First-principles data

[optB88-vdW//rev-vdW-DF2] CH₂CH₂CH₂CH₂CH₂CH₂CH₂CH₂ ring adsorbed on Rh(100) (remark: the same calculation in rev-vdW-DF2 missed its lab check on binding energies): Gibbs adsorption energy within the harmonic approximation at 200 °C and 10 Pa = 0.18 eV, Gibbs adsorption energy within the harmonic approximation at 300 °C and 10 Pa = 0.43 eV, Gibbs adsorption energy within the harmonic approximation at 400 °C and 10 Pa = 0.68 eV